Simulation summary

According to DFT-r2SCAN, Sc2InN3 (I4/mmm, tetragonal) has a bulk modulus B of 202 GPa.
At the PET-OMat-S (machine-learned potential) level, VHf2AlO8 (I-4, tetragonal) (+3.6% equibiaxial strain in (001)) shows a ΔE vs. the undeformed cell of 34.50 meV per atom and an average in-plane stress (σ_xx + σ_yy)/2 (tensile > 0) of 13.61 GPa.